DFT results

formula, symmetry, method, ρ × λ (worst axis) [×10⁻¹⁶ Ω m²], transport spin polarization [%]
triclinic Ga₂CuSe₃S, "P1, no. 1", r2SCAN, 26.7, -21